Simulation summary

RhCo2Ir2Al5 (P4/mmm) by MACE-MPA-0 (machine-learned potential) (remark: without LO-TO splitting) -> highest-frequency Γ mode without LO–TO splitting 384 cm^-1
tetragonal SnCoLa5 (No. 123) by revTPSS -> atomic volume 28 Å3/atom